| Formula | Space group | Theory | Result |
|---|---|---|---|
| C₁₆H₁₃BrOS | Cc | r2SCAN+rVV10 | per-atom electron population of the occupied S(3p) states 3.8; S 3p-band center vs. VBM (occupied states) -3.07 eV; per-atom electron population of the occupied Br(4p) states 5.0; Br 4p-band center vs. VBM (occupied states) -3.18 eV |
| Ca₆Sb₃As | P2₁/c | r2SCAN+rVV10 | per-atom electron population of the occupied Sb(5s) states 1.8; Sb 5s-band center vs. VBM (occupied states) -8.06 eV; per-atom electron population of the occupied Sb(5p) states 5.0; Sb 5p-band center vs. VBM (occupied states) -1.13 eV; per-atom electron population of the occupied As(4s) states 1.8; As 4s-band center vs. VBM (occupied states) -9.66 eV |